First-principles data

PET-OMat-S (machine-learned potential) gives SnGe (tin germanide) (space group R-3m, rhombohedral) (biaxially strained by -1% in the (0001) plane) a strain energy of 1.598 meV atom⁻¹ and a mean in-plane stress σ∥ (positive = tensile) of -0.853 GPa.
DFT-LDA gives TiTaGe (titanium tantalum germanide) (space group P4/nmm, tetragonal) a mean density of states in a window of roughly ±0.4 eV centred on EF of 0.641 states/eV per atom.
r2SCAN meta-GGA gives BaSr3Ca4Sn4 (space group Pm) a heat of formation of -0.81 eV atom⁻¹.
HSE06 hybrid DFT gives Sn4Pb2SeTe5 (space group P3m1, trigonal) a theoretical minimum direct energy gap of 0.352 eV.
PET-OMAD-S (machine-learned potential) gives Mo5Ge2Si3 (space group P4/mmm, tetragonal) an elastic stiffness c44 of 65.32 GPa, a Voigt-Reuss-Hill Poisson ratio ν_VRH of 0.401, a longitudinal sound velocity vl (polycrystalline) of 5.634 km s⁻¹, a transverse elastic wave velocity in the polycrystal of 2.286 km s⁻¹ and a θD^el of 319.1 K.
DFT (PBEsol) gives Hg4SSe3 (space group R3m, rhombohedral) (remark: without LO-TO splitting) a maximum zone-center phonon frequency (no LO-TO splitting) of 246 cm^-1.
r2SCAN meta-GGA predicts that Sn3GeO8 (space group P-4m2, tetragonal) (remark: without LO-TO splitting) has a maximum zone-center phonon frequency (no LO-TO splitting) of 791 cm^-1.
DFT (PBEsol) gives KLaTi2O6 (space group P4/mmm) a theoretical minimum direct energy gap of 2.050 eV.
r2SCAN meta-GGA predicts that RbKMgH4 (rubidium potassium magnesium hydride) (space group I4mm, tetragonal) has a CBM effective mass of 0.47 m0.
HSE06 hybrid DFT predicts that the Mo-Ru-Al compound MoRu3Al2 (space group P4/mmm, tetragonal) has a K0 of 246 GPa.
DFT (PBEsol) gives AuIrO2 (space group P63/mmc) (remark: without LO-TO splitting) a maximum zone-center phonon frequency (no LO-TO splitting) of 642 cm^-1.
HSE06 hybrid DFT predicts that Cd2ZnSe3 (space group Cc) has a density ρ of 5.425 g/cm3, a mean nearest-neighbour (NN) spacing of 2.534 Å, a cell length a of 7.333 Å, a lattice parameter b of 12.74 Å, a c-axis length of 7.315 Å and a β angle of the conventional unit cell of 109.2 degrees.